DFT results

baddeleyite (ZrO2), vacancy–yttrium complex (V_O–Y_Zr), charge 0, spin 1/2, on the O site with 3 Zr at a mean 2.09 Å, about C1 symmetry, nucleus: O with 3 Zr at 2.11 to 2.30 Å and 1 Y at 2.29 Å, 4.52 Å from the atom with the most spin / HSE06 / l = 1 component of the spin population in the atom's PAW sphere 0.011 electrons